PuSb (Fm-3m), (001) face, 15.3 Å film / PBEsol / average nearest-neighbor distance: 3.052 Å / vertical distance between the film's topmost and bottommost nuclei: 12.51 Å / separation of the closest pair of atoms: 3.019 Å
LaAuIn (Pnma), (001) surface, 12.3 Å film / r2SCAN / average nearest-neighbor distance: 2.928 Å / vertical distance between the film's topmost and bottommost nuclei: 11.03 Å / separation of the closest pair of atoms: 2.850 Å
Sr$_8$Ag (I4/mmm), (001) face, 8.8 Å film / r2SCAN / average nearest-neighbor distance: 3.626 Å / vertical distance between the film's topmost and bottommost nuclei: 7.345 Å / separation of the closest pair of atoms: 3.475 Å
FrLuSe$_2$, film with its surfaces parallel to the (11-20) planes, about 8 Å thick (on the ordered crystal's own axes), with Rb for the outermost Fr / PBEsol / average nearest-neighbor distance: 2.902 Å / z$_{max}$ − z$_{min}$ of the atomic positions: 6.671 Å / substituent–host nearest-neighbor distance in the film: 3.700 Å
t-HfO$_2$, (101) face, 11.7 Å film / HSE06 / average nearest-neighbor distance: 2.067 Å / vertical distance between the film's topmost and bottommost nuclei: 10.41 Å / separation of the closest pair of atoms: 2.039 Å
PbSO3 (P21/m), (010) surface, 8.0 Å film / r2SCAN / average nearest-neighbor distance: 1.728 Å / vertical distance between the film's topmost and bottommost nuclei: 7.581 Å / separation of the closest pair of atoms: 1.507 Å
Ti$_2$PSe$_2$ (R-3m), nanosheet, 3 layers / r²SCAN+D3(BJ) / average nearest-neighbor distance: 2.501 Å / z$_{max}$ − z$_{min}$ of the atomic positions: 23.83 Å / average interlayer spacing: 8.940 Å
ScNbGe (I4/mmm), (001) surface, 7.4 Å film / r2SCAN / average nearest-neighbor distance: 2.779 Å / vertical distance between the film's topmost and bottommost nuclei: 5.011 Å / separation of the closest pair of atoms: 2.754 Å
Fe$_2$Si (P-62m), (10-10) face, 22.2 Å film / r2SCAN / average nearest-neighbor distance: 2.342 Å / vertical distance between the film's topmost and bottommost nuclei: 20.44 Å / separation of the closest pair of atoms: 2.259 Å
NbRhPt$_3$ (Cmcm), (001) face, 7.7 Å film / r2SCAN / average nearest-neighbor distance: 2.641 Å / vertical distance between the film's topmost and bottommost nuclei: 5.742 Å / separation of the closest pair of atoms: 2.593 Å
Hf$_2$TiO$_6$ (P4$_2$/mnm), (001) face, 18.7 Å film / HSE06 / average nearest-neighbor distance: 1.949 Å / vertical distance between the film's topmost and bottommost nuclei: 17.18 Å / separation of the closest pair of atoms: 1.840 Å
Zr4PtCu (I422), (100) surface, 13.3 Å film / r2SCAN / average nearest-neighbor distance: 2.736 Å / vertical distance between the film's topmost and bottommost nuclei: 11.59 Å / separation of the closest pair of atoms: 2.640 Å